{"compound": "Ba2IrGe", "space_group": "R3m", "method": "the Boltzmann equation for a metal (r2SCAN, scaled by Ziman's formula, with PBEsol's spin-orbit correction)", "electrical resistivity due to phonon scattering at 77 K in the Ziman approximation, using r2SCAN with any correction for spin-orbit interaction [μΩ·cm]": 19.33}
{"compound": "Bi3AsTe2", "space_group": "C2/c", "method": "r2SCAN+rVV10", "average volume per atom [A^3/atom]": 31}